DFT results

Calculations on MgInRhO4 (P4122) with r2SCAN yield an indium 5s occupation number per atom of 0.6, an occupied In 5s band centre relative to the VBM of -5.98 eV, an indium 5p occupation number per atom of 0.7, an occupied In 5p band centre relative to the VBM of -4.93 eV, a rhodium 4d occupation number per atom of 7.3 and an occupied Rh 4d band centre relative to the VBM of -2.12 eV.
With r2SCAN, we obtain for Ru1 Ti3 Zr2 (R-3m) a 450 nm reflectance of 57 %, a 550 nm reflectance of 60 %, a 633 nm reflectance of 56 % and a 650 nm reflectance of 56 %.
With r2SCAN, we obtain for Pd8AuGe2 (Immm) an average partial charge on palladium by Bader partitioning of -0.10 e, an average partial charge on gold by Bader partitioning of -0.20 e and an average partial charge on germanium by Bader partitioning of 0.52 e.
With r2SCAN, we obtain for Pr1 Pt1 (Pnma) an imaginary part of the interband dielectric function at 3 eV of 14 and an imaginary part of the interband dielectric function at 5 eV of 7.4.
Calculations on Cl5 Mn1 Pb1 (C2/c) with r²SCAN+U+rVV10 yield an effective mass mn* for electrons 11° away from [10−1] of 6.1 mₑ, an effective electron mass in the b direction of 7.1 mₑ and an effective mass mn* for electrons 7° away from [101] of 33 mₑ.
Calculations on C11H11NO3S (P-1) with HSE06 yield a theoretical minimum direct band gap of 4.51 eV and a theoretical Eg (with SOC) of 4.49 eV.
Calculations on Mg1 Na4 O6 Te1 (C2) with r2SCAN yield an effective hole mass along a direction 9° from the a axis of 8.7 mₑ, an effective hole mass parallel to b of 32 mₑ and a hole effective mass at 9° from the normal to the ab plane of 36 mₑ.
With r²SCAN+rVV10, we obtain for Bi3 S6 Sb1 (P2_1/m) a mdh* of 2.9 mₑ, a valence band effective density of states Nv at 300 K of 1.2e+20 cm⁻³ and an energy offset between the first and second valence bands of 0.03 eV.
Calculations on Ag1 Ca3 O4 (Cmmm) with HSE06 yield a theoretical bandgap of 1.33 eV.
With r2SCAN, we obtain for In1 O6 Ru1 Sr2 (C2/m) a C11 of 267 GPa, a C12 of 91.5 GPa, a C13 of 125 GPa, a C22 of 258 GPa, a C23 of 115 GPa and a C33 of 259 GPa.
With r2SCAN, we obtain for CaLaGa4 (Immm) a density of states at the Fermi energy of 0.40 per eV per atom.
Calculations on Ba3 Li1 O9 Pu2 (P1) with r²SCAN+U yield a formation energy of -2.96 eV per atom.
With r2SCAN, we obtain for Ir1 Sn1 Yb1 (P-62m) a G of 37.7 GPa, an elastic modulus (E) of 102 GPa, a Poisson ratio of 0.35, a mass per unit volume of 12.9 g cm⁻³, a bulk modulus (K) of 115 GPa and a universal anisotropy index A^U of 0.57.
Calculations on Ga1 Ge3 Ni4 (Cm) with r2SCAN yield a closest Ni–Ge contact distance of 2.37 Å and a closest Ni–Ga contact distance of 2.40 Å.
Calculations on Al1 Ge3 Ti2 (Amm2) with r2SCAN yield an average partial charge on titanium by Bader partitioning of 1.22 e, an average partial charge on aluminum by Bader partitioning of 1.01 e and an average partial charge on germanium by Bader partitioning of -1.15 e.
Calculations on WCo2Ir (Cmcm) with r2SCAN yield a C44 of 116 GPa, a C55 of 124 GPa and a C66 of 163 GPa.